At the r²SCAN level, Cd1 Mg1 Se2 (P4/mmm) shows a lowest optical phonon at the zone centre (negative if imaginary) of 57.90 cm⁻¹.